BaAs$_{2}$Te$_{2}$Se$_{6}$ in P$\bar{1}$, neutral As monovacancy (V$_{\mathrm{As}}$), 33-atom cell / DFT-PBEsol / mean outward shift of the defect site's first shell of neighbours: -0.046 Å / largest shift of a host atom: 0.867 Å
rock-salt yttrium nitride in Fm$\bar{3}$m, Pt substituting for Y (Pt$_{\mathrm{Y}}$), 1 in 16 / DFT (r2SCAN) (remark: doubtful) / net spin moment of the cell: 1 μB / largest spin moment on one atom: 0.568 μB
Ba$_{4}$SeTe$_{3}$ in Cmmm / HSEsol (remark: doubtful) / electron effective mass: 0.37 m_e
MgLa2Zn3Al4 in P-4m2, neutral Al vacancy (site 3 of 3), 30-atom cell, from the pure elements / PET-MAD-S 1.6 (machine-learned potential) / formation energy: 0.68 eV
RhCo$_{5}$Ni$_{2}$(100) surface in Pmmn, 6.0 Å film / DFT-PBEsol / work function: 5.12 eV
α-lithium nitridovanadate, neutral N-on-Li antisite (N$_{\mathrm{Li}}$) (next to 4 Li, 4 N and 2 V), 48-atom cell / hybrid DFT (HSE06) / calculated gap between filled and empty levels: 1.809 eV
VIn$_{7}$Se$_{8}$ in Pm, middle pair / PBEsol+DMFT / largest lasting moment of a d shell in the paramagnet: 2.254 μB / largest instantaneous moment of a d shell: 2.576 μB
barium zirconate in I4/mcm, Ca substituting for Zr (Ca$_{\mathrm{Zr}}$), 12.5% Ca / DFT (r2SCAN) / lattice constant a: 5.971 Å / lattice constant c: 8.495 Å / mean distance from the doped site to its 6 nearest neighbours: 2.240 Å / change in volume per atom: 1.868 %
Zr$_{2}$Ni$_{2}$In(110) surface in Cmmm, 7.5 Å film / SevenNet-l3i5 (machine-learned potential) / surface energy: 1.46 J/m2
TiNbAu8 in P4/m / hybrid DFT (HSE06) / calculated band gap: 0.00 eV
Ba$_{3}$ZrFe$_{2}$O$_{9}$ in P$\bar{3}$m1, Ca substituting for Ba (Ca$_{\mathrm{Ba}}$) (site 2 of 2), 1 in 9 / r2SCAN+rVV10 (remark: doubtful: the cells may differ in a second way, such as a distortion that only some of them made, so their differences needn't come from the stated change) / substitution energy: 0.34 eV
CdZn$_{3}$STe$_{3}$ in Pm, I substituting for Te (I$_{\mathrm{Te}}$) (site 3 of 6), 1 in 12 / AM05 / calculated widest gap near the Fermi level: 0.811 eV / calculated gap between filled and empty levels: 0.000 eV
L10 NbIr, Bi substituting for Nb (Bi$_{\mathrm{Nb}}$), 1 in 16 / hybrid DFT (HSE06) / substitution energy: 1.99 eV
Ti2FePtSb2 in I-42d, (110) surface, 8.5 Å film / r2SCAN+rVV10 / ionization potential: 4.47 eV
PdSi$_{2}$ in Pnnm / DFT (r2SCAN) (remark: doubtful: the k-mesh, or the interpolation on it, may be too coarse) / density of states within about 0.4 eV of the Fermi level: 0.305 states/eV per atom
Y$_{5}$Sn$_{3}$(101) surface in I4/mcm, 10.8 Å film / optPBE-vdW / density of states within about 0.2 eV of the Fermi level: 1.106 states/eV per atom